According to r²SCAN, CaSi8Sr3 (R32) has a calculated energy gap between occupied and unoccupied states of 0.000 eV.